Computed values

Ti2NbRh2Au2 [I4/mmm] by r2SCAN meta-GGA (remark: the magnetic order is undecided) => net spin moment 0.00 μB/atom
CsY4SnSe4 [No. 166] by r2SCAN meta-GGA => net spin moment 0.00 μB/atom
SrPdCu [Imma] by r²SCAN+rVV10 => net spin moment 0.00 μB/atom
LiIr2Pt2 [P-3m1] by DFT-LDA => net spin moment 0.00 μB/atom
AcFeGe2O7 [No. 152] by r²SCAN+U => net spin moment 0.00 μB/atom
Sr5CdP2F [I4/mcm] by r2SCAN meta-GGA => net spin moment 0.00 μB/atom
2H-germanium carbide by r²SCAN+rVV10 => net spin moment 0.00 μB/atom
LiScTi2N4 [No. 37] by HSE06 hybrid DFT => net spin moment 0.00 μB/atom
PtRh2S4 [C2/m] by r²SCAN+rVV10 => net spin moment 0.00 μB/atom
Rh5Cd2SiB2 [P4/mbm] by r2SCAN meta-GGA => net spin moment 0.00 μB/atom
V7Te10 [No. 2] by r²SCAN+rVV10 => net spin moment 0.89 μB/atom
ZrRh2Bi [No. 139] by DFT (PBEsol) => net spin moment 0.00 μB/atom
CaAg [No. 63] by r2SCAN meta-GGA => net spin moment 0.00 μB/atom
Zr3Hg2CN [No. 160] by r2SCAN meta-GGA => net spin moment 0.00 μB/atom
ZrSe2 (zirconium(IV) selenide) [No. 227] by optB86b-vdW => net spin moment 0.00 μB/atom
Bi8Ga14TiRuO36 [No. 3] by r²SCANh => net spin moment 0.00 μB/atom
LiAlZr6I12 [No. 148] by r²SCAN+rVV10 => net spin moment 0.00 μB/atom
CuInGeSe4 [No. 82] by r²SCAN+rVV10 => net spin moment 0.00 μB/atom
Cr2Si [No. 139] by revTPSS => net spin moment 0.00 μB/atom
KYZrO4 [No. 113] by DFT (PBEsol) => net spin moment 0.00 μB/atom
Ba3Lu2Ag2O5Te2 [No. 139] by SCAN => net spin moment 0.00 μB/atom
Pt6CuSi [No. 225] by r2SCAN meta-GGA => net spin moment 0.00 μB/atom
Mn2Ir3Pt2 [No. 139] by r2SCAN meta-GGA => net spin moment 0.00 μB/atom
RbLa4Sb2AsTe2 [No. 160] by r²SCAN+rVV10 => net spin moment 0.00 μB/atom
Nb5CuSn4 [No. 123] by r²SCAN+rVV10 => net spin moment 0.00 μB/atom
PdRhTe2 [P-3m1] by r²SCAN+rVV10 => net spin moment 0.00 μB/atom
Ac9Sb4As2N3 [No. 62] by r²SCAN+rVV10 => net spin moment 0.00 μB/atom
Hf2N2Te [No. 139] by DFT (PBEsol) => net spin moment 0.00 μB/atom
Zr3RuOs2B3 [No. 51] by r2SCAN meta-GGA => net spin moment 0.00 μB/atom
Hg7SnP4Br6 [P213] by r²SCAN+rVV10 => net spin moment 0.00 μB/atom
ZrPb2 [No. 140] by r2SCAN meta-GGA => net spin moment 0.00 μB/atom
Na2ThBr4Cl2 [P42/mnm] by r2SCAN meta-GGA => net spin moment 0.00 μB/atom